Ta3CN2 (Amm2, no. 38), (010) facet, 9.0 Å thick film; WC; WF: 4.34 eV
Ni2O3 (R-3c, no. 167), (0001) facet, 8.8 Å thick film; DFT-LDA; WF: 5.70 eV